Simulation summary

When a neutral vacant Br site (Va_Br) (site 1 of 2) in WCl2Br2 [Immm, orthorhombic] (30-atom cell) is calculated with r2SCAN+rVV10 (remark: doubtful), the computed widest gap near the Fermi level is 0.838 eV. When the (10-11) facet of LaY4Al2 [R-3m, rhombohedral] (13.5 Å film) is calculated with DFT (PBEsol), the surface energy is 1.1 J/m².